According to PET-OMat-S (machine-learned potential), HfNbMoN<sub>3</sub> (space group P312, No. 149) has a wavenumber of the lowest-lying optical phonon at the Brillouin zone centre (negative if imaginary) of 119.4 cm-1. At the PET-OMat-S (machine-learned potential) level, Rb2HfIBr5 (space group I4mm) (+1.5% shear strain between [110] and [001]) (remark: doubtful: this method may have relaxed the cell to another structure than the given one) shows a strain energy of -2.184 meV per atom and a shear stress of 0.028 GPa. According to r2SCAN, Li<sub>2</sub>TlCl<sub>3</sub> (space group Immm, No. 71) (remark: without LO-TO splitting) has a maximum zone-center phonon frequency (no LO-TO splitting) of 350 cm-1. At the r2SCAN level, wurtzite cadmium telluride (space group P6<sub>3</sub>mc, No. 186) (strained +4.5% in shear between [11-20] and [1-100]) shows a wavenumber of the lowest-lying optical phonon at the Brillouin zone centre (negative if imaginary) of 27.80 cm-1. At the SevenNet-l3i5 (machine-learned potential) level, In<sub>6</sub>P<sub>2</sub>AsSb<sub>3</sub> (space group P3m1, No. 156) shows a bulk modulus B of 41 GPa. According to PBE0, CaMg<sub>2</sub>H<sub>6</sub> (space group P4/mmm, No. 123) has a calculated band-gap energy of 4.15 eV. At the r2SCAN level, Ag<sub>4</sub>SrSb<sub>2</sub> (space group R-3m, No. 166) shows a wavenumber of the lowest-lying optical phonon at the Brillouin zone centre (negative if imaginary) of 41.60 cm-1. According to GW (G₀W₀@HSE06), Pb2SnSe2Te (space group P3m1) has a calculated direct gap E<sub>g</sub>,dir of 0.672 eV. At the r2SCAN+D3(BJ)-ATM level, CsK<sub>2</sub>Ag<sub>3</sub>Sb<sub>2</sub> (space group R-3m, No. 166) shows a mean high-frequency relative permittivity of 7.423 and an isotropically averaged refractive index n(λ → ∞) of 2.724. According to LDA, SrCaAu<sub>2</sub> (space group Amm2, No. 38) has an average DOS within approximately ±0.2 eV of the Fermi level of 0.586 states/eV per atom and a ⟨v<sub>F</sub>⟩ of 5.187 10⁵ m/s. According to HISS, Pt<sub>6</sub>AuBi (space group Fm-3m, No. 225) has an average DOS within approximately ±0.2 eV of the Fermi level of 0.536 states/eV per atom. At the PBEsol level, double perovskite Cs<sub>2</sub>AgScBr<sub>6</sub> shows a wavenumber of the lowest-lying optical phonon at the Brillouin zone centre (negative if imaginary) of 16.63 cm-1.